RPBE at r2SCAN's lattice gives B_Al-Li_Al in wurtzite aluminium nitride (defect charge -2, C1 point symmetry) a length of the shortest B–N bond at the defect center of 1.552 angstrom.